Calculations on InGaN2(010) (Cm) (8.4 Å film) with PW91 yield an IP of 5.41 eV.
With DFT (LDA), we obtain for Zr2Sn3Se10 (C2/m) a DOS within ~0.4 eV of E_F of 0.226 states/eV per atom.